First-principles data

* Ca2 Ge2 Mn1 O12 Sr2 Ti1 (space group No. 1): r2SCAN meta-GGA density 5.28 g/cm³, energy above competing phases 52 meV/atom, cohesive energy 5.60 eV/atom
* Bi1 Ir5 (space group No. 2): r2SCAN meta-GGA density 18.45 g/cm³, energy above competing phases 56 meV/atom, cohesive energy 6.28 eV/atom, states at Fermi level 0.82 per eV per atom
* As2 Cd1 Rb1 Ti1 (space group No. 65), NM calculation: r2SCAN meta-GGA density 4.68 g/cm³, cohesive energy 3.11 eV/atom, states at Fermi level 0.221 per eV per atom
* Mo1 O5 Zn3 (space group No. 1): r2SCAN meta-GGA density 5.95 g/cm³, energy above competing phases 81 meV/atom, cohesive energy 4.42 eV/atom
* Cu2 Ni3 W1 (space group No. 59): r2SCAN meta-GGA density 11.68 g/cm³, energy above competing phases 16 meV/atom, cohesive energy 4.98 eV/atom, states at Fermi level 0.59 per eV per atom
* CaTiRhAgBi3 (space group Pmm2): r2SCAN meta-GGA density 9.04 g/cm³, energy above competing phases 66 meV/atom, cohesive energy 3.60 eV/atom, states at Fermi level 0.33 per eV per atom
* SrMn3HfN5 (space group R3m): r2SCAN meta-GGA density 7.41 g/cm³, energy above competing phases 144 meV/atom, cohesive energy 5.04 eV/atom, states at Fermi level 0.14 per eV per atom
* Ba2 Ga1 Ge2 K2 (space group No. 166): r2SCAN meta-GGA density 3.58 g/cm³, energy above competing phases 111 meV/atom, cohesive energy 2.71 eV/atom, states at Fermi level 0.40 per eV per atom
* Mo1 O5 Sb1 (space group No. 9): r²SCAN+rVV10 density 5.81 g/cm³, energy above competing phases 31 meV/atom, cohesive energy 5.13 eV/atom, states at Fermi level 0.08 per eV per atom
* LiNi3Fe3O8 (space group R-3m): r2SCAN meta-GGA density 5.74 g/cm³, cohesive energy 4.89 eV/atom
* Co5 Ni1 (space group No. 164): r2SCAN meta-GGA density 8.97 g/cm³, energy above competing phases 29 meV/atom, cohesive energy 4.70 eV/atom, states at Fermi level 0.73 per eV per atom
* Al2 Co1 Ga1 (space group No. 136): r2SCAN meta-GGA density 5.04 g/cm³, energy above competing phases 25 meV/atom, cohesive energy 3.99 eV/atom, states at Fermi level 0.21 per eV per atom
* Ga1 La1 Mo1 (space group No. 59): r2SCAN meta-GGA density 7.03 g/cm³, energy above competing phases 28 meV/atom, cohesive energy 4.57 eV/atom, states at Fermi level 0.57 per eV per atom
* Bi5 In10 Nb3 Ni15 Zr12 (space group No. 5): revTPSS density 8.73 g/cm³, states at Fermi level 0.57 per eV per atom
* rhombohedral perovskite BiAlO3: optB86b-vdW density 8.46 g/cm³, energy above competing phases 17 meV/atom; vs lab value: density 8.201 g/cm³ (perovskite, from unit-cell volume)
* Au4 Mo1 O4 (space group No. 14): r2SCAN meta-GGA density 11.85 g/cm³, energy above competing phases 42 meV/atom, cohesive energy 4.31 eV/atom, states at Fermi level 0.22 per eV per atom
* In2 Se5 Te1 (space group No. 164): r²SCAN+rVV10 density 5.90 g/cm³, cohesive energy 3.07 eV/atom, states at Fermi level 0.092 per eV per atom
* H1 Li1 O1 (space group No. 129): SCAN density 1.52 g/cm³; vs lab value: density 1430 kg/m³
* SrNiHf2O6 (space group Pmn21): r²SCAN+U density 8.05 g/cm³, energy above competing phases 101 meV/atom
* As1 F1 (space group No. 4): r²SCAN+rVV10 density 4.27 g/cm³, energy above competing phases 13 meV/atom, cohesive energy 3.49 eV/atom
* Al1 Fe1 (space group No. 123): r2SCAN meta-GGA density 5.44 g/cm³, cohesive energy 4.33 eV/atom, states at Fermi level 0.501 per eV per atom; vs lab value: Al1 Fe1 (Pm-3m): density 5.56 g/cm³
* Bi2 O4 Sn1 (space group No. 1): r²SCAN+rVV10 density 8.19 g/cm³, energy above competing phases 69 meV/atom, cohesive energy 4.28 eV/atom
* K1 P1 Pb1 (space group No. 160), NM calculation: r²SCAN+rVV10 density 4.99 g/cm³, cohesive energy 2.91 eV/atom
* Al1 B3 Ga2 (space group No. 71): r2SCAN meta-GGA density 3.80 g/cm³, energy above competing phases 237 meV/atom, cohesive energy 4.44 eV/atom, states at Fermi level 0.36 per eV per atom